DFT results

When Th<sub>2</sub>In in I4/mcm, tetragonal is calculated with r2SCAN, the net spin moment is 0.00 μB/atom.

We ran r2SCAN on Ba3Lu2O7 in I4/mmm (remark: the magnetic order is undecided) and found that its net spin moment is 0.17 μB/atom.

We ran r²SCANh on SrTi5O11 in P21/c and found that its net spin moment is 0.00 μB/atom.

When AlVMoO<sub>7</sub> in Pnma, orthorhombic is calculated with r²SCAN+U, the net spin moment is 0.00 μB/atom.

We ran r²SCAN+U on BaMn<sub>2</sub>O<sub>4</sub> in P2<sub>1</sub>/c, monoclinic and found that its net spin moment is 0.00 μB/atom.

We ran r2SCAN on Tb<sub>2</sub>Fe<sub>3</sub>Si<sub>5</sub> in P4/mnc, tetragonal (remark: 4f moments left out) and found that its net spin moment is 0.00 μB/atom.

When Sr<sub>2</sub>Cu<sub>2</sub>O<sub>5</sub> in Pbam, orthorhombic is calculated with r2SCAN, the net spin moment is 0.00 μB/atom.

We ran r2SCAN on yttrium disulfide (YS<sub>2</sub>) in Immm, orthorhombic and found that its net spin moment is 0.00 μB/atom.

When MgZn<sub>4</sub>O<sub>5</sub> in Cm, monoclinic is calculated with HSE06, the net spin moment is 0.00 μB/atom.

When AgPN<sub>2</sub> in I-42d, tetragonal is calculated with r²SCAN+rVV10, the net spin moment is 0.00 μB/atom.

We ran r2SCAN on HoPt4 in Cmmm (remark: 4f moments left out) and found that its net spin moment is 0.00 μB/atom.

We ran r2SCAN on Sc<sub>3</sub>Zr<sub>5</sub>N<sub>8</sub> in R-3m, rhombohedral and found that its net spin moment is 0.00 μB/atom.